LAK + Boltzmann transport with a constant mean free path run on V2GeC [P63/mmc], r2SCAN structure (remark: not checked against measurements) finished: three-axis average of the transverse orbital MR at a field-mean free path product of 100 T nm = 0.82 %, three-axis average of the transverse orbital MR at a field-mean free path product of 1000 T nm = 35 %, relative resistivity change from orbital motion in a longitudinal magnetic field, averaged over three axes at Bℓ = 100 T nm = 0.22 %, relative resistivity change from orbital motion in a longitudinal magnetic field, averaged over three axes at Bℓ = 1000 T nm = 6.3 %
r²SCAN+rVV10 run on Cu5 cluster on W(110), lowest-energy geometry found, no chemical reaction with the support (remark: this method missed its lab check) finished: energy gain per atom on clustering of isolated adatoms (positive if clustering is favourable) = 0.24 eV, energy required to detach a single atom from the cluster onto the bare surface as an isolated adatom = 0.32 eV, formation energy per atom relative to the bulk metal = -0.03 eV, mean adsorption energy per atom relative to free atoms (positive = exothermic) = 4.16 eV, E_3 + E_2 − E_N (adsorbed clusters, N the total number of atoms) = 0.47 eV
HSE06 run on alpha-quartz silicon dioxide, interstitial Ag atom, charge 0, spin 1/2, about C2 symmetry, nucleus: O with 2 Si at 1.62 Å, 4.57 Å from the atom with the most spin, mean of 2 alike (remark: this charge is never the stable one) finished: p-orbital spin population in the atom's PAW sphere = 0.004 electrons
B3LYP-D4/C-PCM run on aqueous cleavage of the Al-O bond of Al(OH)2(H2O)-OSi(OH)3 (a cluster model of a silicate of Al) by HF2⁻ with NH4⁺, pathway with the new ligand coordinating to the metal first, 3 additional explicit waters, preformed etchant complex at 1 mol/L (remark: this method missed its lab check; the metal has fewer neighbors than in many solids, so may react far more easily than its film; the metal may hold too few waters; ωB97M-V's barriers on metals are below measured ones; forms with a further bridge, which can be much lower, were left out) finished: ΔG(lower → upper point) at T = 25 °C using the barrier-determining pair from ωB97M-V = 61.4 kJ/mol
r²SCAN+rVV10 run on W5 cluster on Ir(111), most stable 3D or vertical isomer finished: shortest W-W distance in the cluster = 2.44 Å, distance to the nearest surface Ir atom = 2.44 Å, q_B(cluster) = 2.37 e, net Hirshfeld spin moment of the cluster = 0.0 μ_B, binding energy of the cluster to the surface, relative to the free cluster in the same frozen geometry (positive if bound) = 17.85 eV
scalar-relativistic Hartree-Fock run on isolated neutral F–Au atom pair, lowest-energy state found, classical scattering from the repulsive branch, as a function of c.m. collision energy (remark: not checked against measurements) finished: momentum-transfer cross section at 100 eV = 3.25 Å², momentum-transfer cross section at 300 eV = 1.99 Å², momentum-transfer cross section at 1000 eV = 1.04 Å², momentum-transfer cross section at 3000 eV = 0.511 Å²
ωB97M(2) with measured sublimation enthalpies run on the reaction Rh(acac)3(g) + 6 chd(g) → Rh(s) + 11/2 C6H6(g) + 6 CH3C(CH2)OH(g), acac: acetylacetonate, chd: 1,3-cyclohexadiene (remark: the same calculation in ωB97M-V missed its lab check) finished: reaction enthalpy ΔH at T = 298 K = -1.15 eV
rev-vdW-DF2 run on single Li atom on freestanding monolayer 1H-TaS2 with an O_S substitutional defect in the upper face, at the highest point of the minimum-energy path through the sheet finished: nearest-neighbour Li–Ta distance = 2.48 Å, deformation energy, E_def, of the 2D sheet = 2.78 eV